Calculated properties

## pyrochlore yttrium hafnate [Fd-3m, cubic], gap: own, wavelength: 589, thickness: 500
r2SCAN meta-GGA results
calculated Kane energy at the minimum direct band gap: 0.15 eV

## AlCu2InS3Se [P1, triclinic]
derived from AMSET without the carriers' screening of phonons (r2SCAN's bands fitted to HSE06's, with spin-orbit coupling), and from the phonons' Boltzmann equation (r2SCAN) results
peak p-type ZT at 900 K with the lattice thermal conductivity scaled from 300 K: 0.8

## orthorhombic calcium metatantalate
an optimally tuned hybrid (PBE-based, with a spin-orbit correction) results
calculated difference between the minimum direct gap and the fundamental gap with the optimally tuned hybrid functional: 0.00 eV

## CdIn3Li4 [Im-3m, cubic], (211) surface
r2SCAN+rVV10 results
γ_surf: 0.80 J m-2